Simulation summary

## CaSn4Se6, (100) film, about 9 Å thick (on the ordered crystal's own axes)
DFT-PBEsol results
work function: 4.86 eV

## La2Rh3Ge in P63/mmc, (10-10) surface, 4.9 Å film
rev-vdW-DF2 results
work function: 3.08 eV

## SrPd4Si4, (100)-oriented film, ~8 Å thick, indexed on the ordered crystal's axes, outermost Pd replaced by Pt
SG4 results
work function: 4.30 eV

## cubic MgHfCuZn in F-43m, #216, (110)-oriented surface, 4.5 Å slab
HISS results
work function: 3.90 eV

## orthorhombic NbW3Mo2 in Imma, #74, (110)-oriented surface, 8.1 Å slab
DFT-r2SCAN results
work function: 4.01 eV

## monoclinic Ir2Sn3 in C2/c, #15, (010)-oriented surface, 12.0 Å slab
DFT-PBEsol results
work function: 4.29 eV

## monoclinic Mn3Ga2Al2 in C2/m, #12, (100)-oriented surface, 12.1 Å slab
N12 results
work function: 4.17 eV

## VPtB in Cmcm, (100) surface, 9.3 Å film
HSEsol results
work function: 4.81 eV

## TiTaNbIr in F-43m, (110) surface, 6.7 Å film
DFT (LDA) results
work function: 4.21 eV

## Sc2N in I41/amd, (001) surface, 11.8 Å film
DFT (LDA) results
work function: 2.38 eV

## trigonal Rh2Au3Zn4 in P-3m1, #164, (10-10)-oriented surface, 3.7 Å slab
DFT-PBEsol results
work function: 4.69 eV

## Mg5Zr4, (101)-oriented film, approximately 8 Å in thickness, {103}-oriented in the parent tetragonal frame, zinc in place of the outermost magnesium
DFT-HSE06 results
work function: 3.64 eV